Q: What does DD-PBE0 on HSE06 geometries give for Nb at a substitutional site in diamond cubic Si (-1 charge state, spin-1, nearly tetrahedral (T_d))?
A: The total niobium spin population is 1.30 electrons and the total silicon spin population is 0.70 electrons.